We ran TPSS on Pd_In in damiaoite (PtIn2) (1 in 16) (remark: doubtful) and found that its near-Fermi-level density of states (DOS, window half-width ≈ 0.4 eV) is 0.373 states/eV per atom.
We ran DFT-r2SCAN on a neutral Sn-on-Fe antisite in FeCoSn4 (I422) (24-atom cell, from the pure elements) and found that its energy of formation is 2.12 eV.
We ran DFT-r2SCAN on the (11-20) facet of CoAg3Al3 (R3m) (5.7 Å film) and found that its surface energy σ is 1.03 J/m².
We ran MACE-MPA-0 (machine-learned potential) on Sb_Te in Ti3S5Te (P3m1) (1 in 4) (remark: doubtful: it includes the strain energy of another functional's geometry) and found that its energy of substitution is 0.71 eV.